Calculated properties

Crystal	Case	Method	Remark	Result
gas-phase silylation Ir(cod)Cp + SiH4 → Ir(SiH3)(cod) + CpH	cod: 1,5-cyclooctadiene	r²SCAN-D4//ωB97X-D3(BJ)	not checked against measurements; a lower saddle may exist	TS enthalpy at 298 K relative to separated reactants (singlet pathway, step 1 of 2) 89.5 kJ mol⁻¹
Si–Ge bond oxidation by aqueous H2O2/HCl in the SiH3-GeH3 cluster model of SiGe	3 more explicit waters, c(etchant) = 1 mol/L, etchant preassembled, oxidation in one step	ωB97M-V/SMD//B3LYP-D4	this method missed its lab check	ΔGRC relative to isolated reactants (T = 25 °C) 29.9 kJ mol⁻¹; free-energy barrier relative to infinitely separated reactants, Si-O forms, Ge-O forms, Si-Ge breaks, O-O breaks, 2 H transfers, 25 °C 131.1 kJ mol⁻¹; ΔG of the product complex vs. separated reactants (25 °C) -412.2 kJ mol⁻¹